amorphous SiO2 surface with an OH density of 4.1 nm⁻², reaction OH* + Si(nBu)(OH)3 → C4H11O3Si* + H2O (Si(nBu)(OH)3 = butyltrihydroxysilane), 1.45 nm² periodic slab, gas held at 10 Pa by transition-state theory on rev-vdW-DF2//r2SCAN+rVV10 (remark: this method missed its lab check on sticking probabilities; one patch of a glass that a learned potential made; the adsorbed and transition states count from slightly different forms of the surface; the reference surface relaxed to a lower form; the slab has a lower form; with estimated vibrations) -> k_B T² d ln k/dT for the reaction from the adsorbed state at 250 °C 1.16 eV, log10 of the first-order rate constant for reaction of the adsorbed species, in s⁻¹, at 250 °C 2.2